DFT results

| Formula | Symmetry | System | Functional | Remark | Result | measured |
|---|---|---|---|---|---|---|
| Al3V3N8 | P-6 | -0.8% uniaxial strain along [1-100] | PBEsol | - | calculated E_gap 0.00 eV | - |
| GaIn3P4 | P-43m | - | PET-OMAD-S (machine-learned potential) | - | V/N 24.0 Å³ per atom | - |
| Co3FeY2B4 | C222 | +2.4% uniaxial strain along [001] | PET-OMAD-S (machine-learned potential) | - | V/N 11.7 Å³ per atom | - |
| SnCsI2Br perovskite | P4/mmm | +1.5% uniaxial strain along [100] | PBEsol | without LO-TO splitting | top zone-centre optical mode 49 1/cm | - |
| rutile titanium(IV) oxide | P4_2/mnm | +1% uniaxial strain along [001] | GW (G0W0 from PBE) | - | calculated E_gap 3.10 eV | unstrained TiO2 (rutile, P42/mnm): band gap 3.0 eV |
| Cs2AgBiCl6 | Fm-3m | on the lattice of Cs2AgInCl6 | PBE0 | - | calculated E_gap 3.27 eV | unstrained Cs2AgBiCl6 (double perovskite, Fm-3m): band gap 2.77 eV |
| SnPbGe2 | Pmm2 | +0.8% uniaxial strain along [001] | PBE | - | DOS near EF (about ±0.2 eV) 0.208 states/eV per atom; strain energy 0.176 meV/atom; uniaxial normal stress (compression negative) 0.309 GPa | - |
| SnPSe3 | P2_1/c | -2% uniaxial strain along [100] | PBE | - | calculated direct band gap 1.361 eV | unstrained SnPSe3 (P21/c): band gap 1.73 eV (single crystal) |